Calculated properties

MEAM (force field) gives hexagonal Co1 Ni3 [P6_3/mmc] a volume of 11 Å³ per atom.
In experiments on PtO2 (phase not stated), the formation enthalpy is -134 kJ/mol, or -0.464 eV/atom (298 K). vdW-DF-cx gives rutile PtO2 [P42/mnm] an energy of formation of -0.7 eV per atom.